With mTASK, we obtain for GaAl5P3Sb3 (space group Pmm2, no. 25) an average electron effective mass of 0.34 m_0.

Calculations on L21 HfPd2Sn (constrained to the TiPd2Sn lattice) with DFT-PBEsol yield a density of states N(E) averaged over approximately E_F ± 0.2 eV of 0.380 states/eV per atom and a mean Fermi speed of 5.561 10⁵ m/s.